Calculated properties

formula & case & functional & remark & result \\
\hline
amorphous InGaZnO4 & reaction Ga-O + CH3OH → Ga-OCH3 + H-O of one molecule with one Ga-O bond, at one 1.91 Å bond picked for a low transition state, with the attacked Ga bonded to 5 O, and the leaving O to 2 Ga and 1 In at angles of 104° and 105° to the bond & r2SCAN+rVV10 & a learned potential made the glass; other bonds change too; rough, as the saddle's unstable mode wasn't resolved & zero-point vibrational energy (ZPVE) correction to the saddle-point energy relative to the free molecule and the gas-free glass 0.04 eV \\
a-HfSiO$_4$ & reaction Si-O + HBr → Si-Br + H-O of one molecule with one Si-O bond, one site selected for a low-lying transition state and product, d(Si–O) = 1.6 Å, ∠Si–O–Si = 130°, attacked Si with 4 O neighbors, leaving O with 2 Si & r2SCAN+rVV10 & a learned potential made the glass; other bonds change too; the highest of 2 saddles; the attacked bond doesn't fully break; a higher saddle may lie on the way & zero-point vibrational energy (ZPVE) correction to the saddle-point energy relative to the free molecule and the gas-free glass 0.03 eV \\
BPSG oxide with atomic ratios B/Si = 3/14 and P/Si = 2/14 (simulation cell Si$_{28}$B$_6$P$_4$O$_{75}$) & reaction B-O + HBr → B-Br + H-O of one molecule with one B-O bond, one scissile bond (1.37 Å, chosen for a low TS), attacked B center bound to 3 O, leaving-group O to 1 B and 1 Si at 118° to the scissile bond & r2SCAN+rVV10 & the glass is a bond-switching model; the attacked bond doesn't fully break & zero-point vibrational energy (ZPVE) correction to the saddle-point energy relative to the free molecule and the gas-free glass 0.06 eV; zero-point energy correction to the reaction energy (relative to the free gas and the empty glass) 0.13 eV \\
amorphous Si$_3$N$_4$ functionalized with NH$_2$ (4.3/nm²) and NH (4.3/nm²) & etch step (*N)2(*NH)SiF + HF(g) + HF(g) → (*N)(*NH)SiF2 + *NH + HF(g) (HF breaking the Si-N back bond (to *N), with a second HF as the proton's relay), Si center, neighbors before reaction F (1.61 Å), N (1.70 Å), N (1.78 Å) and N (1.82 Å), scission of the 1.78 Å bond, 1.16 nm² cell & r2SCAN+rVV10 & one patch of a glass that a learned potential made; one site of one small amorphous model; the surface is metastable, as it has a lower form & transition-state ZPVE relative to that of the separated reactants 0.17 eV \\